Computed values

DFT-r2SCAN run on N3Nb4 [I4/mmm], vacancy-assisted Ta migration, on the Nb sublattice, in a pair with one Nb vacancy finished: net atomic charge of Ta from Bader analysis, lowest-energy state = 1.37 e, magnetic moment of the tantalum atom in the minimum-energy configuration = 0 μ_B, ΔV_rel (ground state) = -3.9 Å³, d_min(Ta-N) in the lowest-energy configuration = 2.10 Å